crystal, symmetry, system, theory, computed band gap [eV]
BaCaSn, Pnma, "(001) surface, 9.6 Å film", HSE03, 0.5